Al on N's site in a stack of monoclinic HfO2(001) between TiN(111) electrodes, electrode surface layer at interface 1, local coordination 6×Ti, areal concentration 6.3×10¹³ cm⁻² by PBEsol (remark: one site in one model; the defect moves or rebonds away from this site; not checked against measurements) => formation energy at the electrode's Fermi level (against fcc Al and N2 molecules) 5.68 eV